DFT results

We ran rev-vdW-DF2 on the reaction BH3* → BH2* + H* on Rh(111) precovered with 2.5 Me-amd per nm² (1.57 nm² cell, Me-amd: N,N'-dimethylacetamidinate) (remark: not checked against measurements) and found that its reaction energy (each species adsorbed separately) is -0.14 eV.

When the surface reaction Si2H6(ads) → 2 SiH3(ads) on Mo(321) with N(CH3)2 preadsorbed at a coverage of 3.6 nm⁻² (surface cell area 1.11 nm²) is calculated with RPBE//rev-vdW-DF2 (remark: not checked against measurements; an adsorbed state may be short-lived; only a state on top of the layer, and a chemisorbed one may have been missed; it may split as it lands), the reaction energy (each species adsorbed separately) is -1.53 eV.

When the reaction AlH(iPr-amd)* → AlH* + iPr-amd* on Al/Cu-terminated θ-CuAl2(101) (iPr-amd: N,N'-diisopropylacetamidinate) is calculated with rev-vdW-DF2 (remark: this method puts whole depositions too far uphill), the reaction energy (each species adsorbed separately) is 0.41 eV.

We ran rev-vdW-DF2 on the reaction CCCHCHO* + O* → CCCHCO* + OH* on the Ir(100) surface (remark: not checked against measurements) and found that its reaction energy (each species adsorbed separately) is -0.27 eV.

When the reaction Al(N(CH3)2)(EtCp)* → Al(EtCp)* + N(CH3)2* on Al-terminated Ni2Al3(10-11) is calculated with rev-vdW-DF2 (remark: this method puts whole depositions too far uphill), the reaction energy (each species adsorbed separately) is -0.05 eV.